First-principles data

According to HSEsol, a neutral Nb monovacancy (V_Nb) (next to 2 Ge, 2 Nb, 6 Si and 2 Ti) in Ti4Nb4Si5Ge3 [Pm, no. 6] (cell size N_atoms = 32) has a density of states within about 0.4 eV of the Fermi energy of 0.431 states/eV per atom.
At the DFT (r2SCAN) level, the (100) face of Ag2InGaTe4 [I-42m, no. 121] (slab thickness = 12.5 Å) shows an ionisation energy of 4.8 eV.
According to GAM, the (010) face of CuGe2P3 [Cc, no. 9] (slab thickness = 11.3 Å) has a calculated bandgap of 0.0 eV. In experiments on bulk CuGe2P3 (phase not stated), the band gap is 0.9 eV (298 K).
According to DFT (r2SCAN), a neutral Se monovacancy (V_Se) in palladium monoselenide [R3m, no. 160] (30-atom supercell, Se-rich conditions) has an E_form of 1.5 eV.
At the PBEsol+D3(BJ) level, the (100) face of AgCu2Al [Pmmn, no. 59] (slab thickness = 12.9 Å) shows a density of states within about 0.2 eV of the Fermi energy of 0.391 states/eV per atom.
At the DFT (LDA) level, a sheet of TaOI2 shows an ionisation energy of 5.0 eV.
According to hybrid DFT (HSE06), BaLa5Sb6 [C2/m, no. 12] has a calculated bandgap of 0.0 eV.
According to HISS, the (11-20) face of PdNiAuIn2 [P3m1, no. 156] (slab thickness = 8.8 Å) (remark: doubtful: it includes the strain energy of another functional's geometry) has a surface formation energy of 1.0 J m⁻².